Computed values

We ran r²SCAN on Zr diffusing by the vacancy mechanism in molybdenum monophosphide (space group P-6m2) (substitutional on the Mo site, paired with V_Mo) (remark: a structure wasn't relaxed in its final electronic state) and found that its q_Bader(Zr) at the transition state is 1.60 e, its local magnetic moment on Zr in the transition state is 0.03 μB, its relaxation volume ΔV_rel at the transition state is 11.8 Å3, its closest Zr-P contact in the saddle-point configuration is 2.52 Å and its closest Zr-Mo contact in the saddle-point configuration is 3.20 Å.
We ran r²SCAN on Zr diffusing by the vacancy mechanism in tungsten hemicarbide (space group P-31m) (substitutional on the W site, paired with V_W) and found that its Bader charge on Zr in the most stable configuration is 1.64 e, its m_Zr, lowest-energy state is 0 μB, its relaxation volume in the lowest-energy state is 1.1 Å3 and its shortest Zr-C distance in the lowest-energy state is 2.19 Å.